Computed values

When electrons in HfTiO4 (space group I-4m2) is calculated with HSE06 with spin–orbit coupling, the maximum PF/τ at room temperature is 9.6 ×10¹⁰ W/(m K² s), the maximum PF/τ at 600 K is 21 ×10¹⁰ W/(m K² s) and the maximum PF/τ at 900 K is 30 ×10¹⁰ W/(m K² s). When conduction electrons in Ca₂ZnBi₂ (space group Cmc2₁, #36) is calculated with r2SCAN with spin–orbit coupling (remark: The undoped crystal's own electrons and holes change the coefficient by 10 μV/K or more up to 10²⁰ per cm³ at 300 K, up to 10²⁰ at 600 K and up to 10²⁰ at 900 K, and the second set's often at heavier doping and lower temperature too. Those values hang on the overlap, and on giving electrons and holes the same relaxation time. r2SCAN can close a real gap. HSE06 gives these bands no gap), the maximum PF/τ at room temperature is 3.4 ×10¹⁰ W/(m K² s), the maximum PF/τ at 600 K is 11 ×10¹⁰ W/(m K² s) and the maximum PF/τ at 900 K is 21 ×10¹⁰ W/(m K² s). When free holes in AgCd₂AlO₄ (space group I-42m, #121) is calculated with r2SCAN with spin–orbit coupling (remark: The undoped crystal's own electrons and holes change the coefficient by 10 μV/K or more up to 10¹⁸ per cm³ at 300 K, up to 10²⁰ at 600 K and up to 10²⁰ at 900 K, and the second set's often at heavier doping and lower temperature too. Those values, of which some even have their sign reversed, hang on the gap, and on giving electrons and holes the same relaxation time. r2SCAN usually makes a gap too narrow. HSE06 gives these bands a gap of 1.34 eV), the maximum PF/τ at room temperature is 25 ×10¹⁰ W/(m K² s), the maximum PF/τ at 600 K is 40 ×10¹⁰ W/(m K² s) and the maximum PF/τ at 900 K is 40 ×10¹⁰ W/(m K² s). When conduction electrons in HgCd₂SeS₂ (space group Cmc2₁, #36) is calculated with HSE06 with spin–orbit coupling, the maximum PF/τ at room temperature is 1.4 ×10¹⁰ W/(m K² s), the maximum PF/τ at 600 K is 3.8 ×10¹⁰ W/(m K² s) and the maximum PF/τ at 900 K is 6.8 ×10¹⁰ W/(m K² s). We ran r2SCAN with spin–orbit coupling on conduction electrons in AgSbS (space group Pnma, #62) (remark: The undoped crystal's own electrons and holes change the coefficient by 10 μV/K or more up to 10¹⁸ per cm³ at 300 K, up to 10¹⁹ at 600 K and up to 10²⁰ at 900 K, and the second set's often at heavier doping and lower temperature too. Those values hang on the gap, and on giving electrons and holes the same relaxation time. r2SCAN usually makes a gap too narrow. HSE06 gives these bands a gap of 0.70 eV) and found that its maximum PF/τ at room temperature is 12 ×10¹⁰ W/(m K² s), its maximum PF/τ at 600 K is 25 ×10¹⁰ W/(m K² s) and its maximum PF/τ at 900 K is 37 ×10¹⁰ W/(m K² s). We ran r2SCAN with spin–orbit coupling on conduction electrons in SrCaGeS₄ (space group P2₁/m, #11) and found that its maximum PF/τ at room temperature is 12 ×10¹⁰ W/(m K² s), its maximum PF/τ at 600 K is 26 ×10¹⁰ W/(m K² s) and its maximum PF/τ at 900 K is 36 ×10¹⁰ W/(m K² s). When free holes in ScNbNi₂Sn₂ (space group R3m, #160) is calculated with r2SCAN with spin–orbit coupling (remark: The undoped crystal's own electrons and holes change the coefficient by 10 μV/K or more up to 10¹⁹ per cm³ at 600 K and up to 10²⁰ at 900 K, and the second set's often at heavier doping and lower temperature too. Those values, of which some even have their sign reversed, hang on the gap, and on giving electrons and holes the same relaxation time. HSE06 gives these bands a gap of 0.60 eV), the maximum PF/τ at room temperature is 13 ×10¹⁰ W/(m K² s), the maximum PF/τ at 600 K is 29 ×10¹⁰ W/(m K² s) and the maximum PF/τ at 900 K is 44 ×10¹⁰ W/(m K² s). We ran HSE06 with spin–orbit coupling on holes in Ag6Mo2O7ClF3 (space group P3m1) and found that its maximum PF/τ at room temperature is 11 ×10¹⁰ W/(m K² s), its maximum PF/τ at 600 K is 19 ×10¹⁰ W/(m K² s) and its maximum PF/τ at 900 K is 23 ×10¹⁰ W/(m K² s).